DFT results

Ti₂InN MAX phase; r2SCAN; DOS within ~0.2 eV of EF 0.540 states/eV per atom
PtZrSe₃Te [No. 156], lattice parameters set to HfZrSe₃Te values; vdW-DF3-opt2; DOS within ~0.2 eV of EF 0.166 states/eV per atom
IrCd₂ [No. 225]; HSE06; DOS within ~0.2 eV of EF 0.307 states/eV per atom; ⟨vF⟩ 7.954 10⁵ m/s
Ti₄TaRu₃Al₂ [No. 99]; AM05; DOS within ~0.2 eV of EF 0.968 states/eV per atom
YGa [No. 63]; PBEsol; DOS within ~0.2 eV of EF 0.858 states/eV per atom
SrCaMgGa [No. 216]; LDA; DOS within ~0.2 eV of EF 0.626 states/eV per atom; ⟨vF⟩ 4.899 10⁵ m/s
NiSi₂P₃ [No. 44], uniaxial strain ∥ [100]: +3%, transverse dimensions constant; SCAN+rVV10; DOS within ~0.2 eV of EF 0.263 states/eV per atom
BaMg₂Cu₂ [No. 139], -0.75% uniaxial strain parallel to [001]; PBEsol; DOS within ~0.2 eV of EF 0.578 states/eV per atom; E(ε) − E(0) 0.215 meV atom⁻¹; uniaxial stress (tension positive) -0.254 GPa
CaRuZn₂ [No. 123]; r2SCAN; DOS within ~0.2 eV of EF 0.484 states/eV per atom; ⟨vF⟩ 3.001 10⁵ m/s; directionally averaged bare plasma frequency 2.966 eV; in-plane Drude plasma frequency 2.912 eV; c-axis Drude plasma frequency 3.071 eV; direction-averaged ρλ 22.21 10⁻¹⁶ Ω m²
SnSi₇ [No. 156], +2.4% (0001) biaxial strain; revTPSS; DOS within ~0.2 eV of EF 0.077 states/eV per atom
B20 PdAl; HSEsol; DOS within ~0.2 eV of EF 0.205 states/eV per atom
YPdAs [No. 186]; r2SCAN; DOS within ~0.2 eV of EF 0.342 states/eV per atom
nickel monoaluminide [No. 59]; LDA; DOS within ~0.2 eV of EF 0.596 states/eV per atom; ⟨vF⟩ 4.755 10⁵ m/s
Nb3Zn2 [I4/mmm]; r²SCAN+SOC; DOS within ~0.2 eV of EF 0.733 states/eV per atom
Ti₂LiAl₃ [No. 65]; PBEsol; DOS within ~0.2 eV of EF 0.510 states/eV per atom; Voigt–Reuss–Hill shear modulus 63.52 GPa; modulus of elasticity (Hill average) 155.2 GPa; directionally averaged bare plasma frequency 3.641 eV; direction-averaged ρλ 15.88 10⁻¹⁶ Ω m²; Poisson's ratio (Voigt–Reuss–Hill average) 0.222
YHfCu₂ [No. 123]; r2SCAN; DOS within ~0.2 eV of EF 0.920 states/eV per atom; ⟨vF⟩ 2.990 10⁵ m/s; directionally averaged bare plasma frequency 4.129 eV; in-plane Drude plasma frequency 4.611 eV; c-axis Drude plasma frequency 2.936 eV; direction-averaged ρλ 12.79 10⁻¹⁶ Ω m²